According to r²SCAN+rVV10, monoclinic K1 S2 Sb1 (P21/c) has a density of 3.14 g/cm3 and a crystal binding energy relative to isolated atoms of 3.31 eV atom⁻¹. In the lab, K1 S2 Sb1 (monoclinic, C2/c) shows a density of 3.26 g/cm³ (X-ray density).
According to r²SCAN+rVV10 with independent particles and r²SCAN+rVV10's gap, orthorhombic Br3 Cs1 Ge1 (Amm2) has an independent-particle electronic dielectric constant of 5.91 and a polarization-dependent absorption edge shift of 0.32 eV.
According to PBEsol, tetragonal Hf2PdH2 (hafnium palladium hydride) (I4/mmm) has an ω_log of 10.3 meV, a λL (clean limit) of 53 nm, a superconducting coherence length in the clean limit of 66 nm, a Fermi-surface variation of the superconducting energy gap Δ of 53 %, an electron–phonon coupling constant times mean square phonon energy of 1314 meV² and a Bc(0 K) of 71 mT.
At the the Bethe-Salpeter equation (on r²SCAN's bands) level, tetragonal F4 Ge1 Pb1 (P4/nmm) shows a S1 exciton binding energy (BSE) of 0.696 eV, an energy separation from S1 to the first bright excitonic state of 0.000 meV, a total oscillator strength of the lowest bright exciton of 5.69 per nm³, a polarization-maximized oscillator strength of the lowest bright excitonic transition of 8.5 per nm³ and an exciton singlet–triplet splitting of 621.7 meV.
At the PBEsol level, Li2NiN (P-3m1) shows an electron-phonon resistivity at 300 K of 4 μΩ cm.
According to r²SCAN+rVV10, SrSiH6 (R-3m) has an E_form of -0.3 eV atom⁻¹.
At the HSE06 level, zinc blende LiI shows a calculated band gap of 5.5 eV. In experiments on LiI (Fm-3m), the band gap is 6.0 eV.
According to r²SCAN+rVV10, CdIn2Se4 (I-42m) has an effective mass of electrons of 0.14 m_e. When CdIn2Se4 (α, P-42m) is measured, the electron mass is 0.15 m_e (300 K, thermoelectric power).
According to r²SCAN+rVV10, orthorhombic AgScS2 (silver scandium sulfide) (C2221) has a density of 4.60 g/cm3, a decomposition energy (negative if stable) of -11 meV atom⁻¹ and a crystal binding energy relative to isolated atoms of 4.82 eV atom⁻¹.
At the r2SCAN level, DyIrSi3 (I4mm) shows a density of 8.60 g/cm3, a decomposition energy (negative if stable) of 3 meV atom⁻¹ and a density of states at the Fermi energy of 0.25 per eV per atom.
According to r2SCAN, layered perovskite K2SrTa2O7 has a static dielectric constant κ of 43.
At the r²SCAN+rVV10 level, orthorhombic Br1 Co1 S1 (Pmmn) shows a density of 4.84 g/cm3, a decomposition energy (negative if stable) of 63 meV atom⁻¹ and a crystal binding energy relative to isolated atoms of 3.69 eV atom⁻¹.
At the r2SCAN level, KCuTe2 (P4/nmm) shows an atomic volume of 30 A^3/atom.
According to an optimally tuned hybrid with spin-orbit coupling, hexagonal Br1 O1 Tl3 (P63/mmc) has a calculated band gap of 1.7 eV.
At the r²SCAN, from the optical spectrum level, orthorhombic Ba3Nb16O23 (barium niobium oxide) (Cmmm) shows an ωp,intra of 2.09 eV.
At the r²SCAN+rVV10, for the best-conducting or the mean polarisation level, cubic intermetallic PtPbBi (F-43m) shows a lowest plasmon energy for the electric field along the most conductive direction or averaged over directions of 12.14 eV.